Calculated properties

N on O's site with added H near the interface of amorphous SiO2 on amorphous InGaZnO4 (model 2), 1.5 Å into the amorphous InGaZnO4 from interface 1
functional: r2SCAN meta-GGA
remark: one site in one model; the glass itself may hold the carrier; the passivant doesn't stay bonded at the defect; a nearby site is lower; a lower state of another sort isn't counted; includes a wider rearrangement of the stack; an unsure charge correction; its depth differs with its charge; the same calculation in HSE06 missed its lab check
(+4/0) charge transition level above the VBM of amorphous InGaZnO4: 0.53 eV